Calculations on the gas-phase reaction TePh2 → TePh + Ph with PBE0-D3(BJ) (remark: not checked against measurements) yield a bond dissociation enthalpy (BDE) at 298 K of 260.3 kJ mol⁻¹ and a ΔrS(298 K, 1 bar) of 173 J/(mol K).
With CCSD(T)//PBE0-D3(BJ), we obtain for the gas-phase reaction NbF5(NMe3) → NbF5 + NMe3 (remark: not checked against measurements) a bond dissociation enthalpy (BDE) at 298 K of 139.1 kJ mol⁻¹.